DFT results

| Formula | Space group | Case | Theory | Remark | CBM depth below vacuum [eV] |
|---|---|---|---|---|---|
| RhAsTe | - | (001) film, about 12 Å thick, with P for the outermost As | HISS | - | 4.6 |
| TeSe2 | - | nanosheet | DFT-LDA | - | 3.8 |
| trigonal uranium bismuth oxide (UBi2O6) | P-3m1 | (11-20) face, 5.8 Å thick | r2SCAN+D4 | - | 4.1 |
| BaCaO2 | Pnma | (010) surface, 9.2 Å film | HSEsol | - | 0.8 |
| platinum telluride (PtTe) | - | (101)-oriented film, thickness t ≈ 14 Å | r2SCAN meta-GGA | - | 4.8 |
| monoclinic ruthenium osmium telluride (RuOsTe4) | P2/m | (110) face, 9.6 Å thick | SG4 | - | 4.2 |
| TlHBr2 | - | (100)-oriented film, ~7 Å thick, indexed on the ordered crystal's axes, outermost Br replaced by I | WC | - | 3.3 |
| orthorhombic hafnium tungsten titanium oxide (Hf2WTiO8) | Imm2 | (010) face, 10.1 Å thick | HSE06 hybrid DFT | doubtful | 4.1 |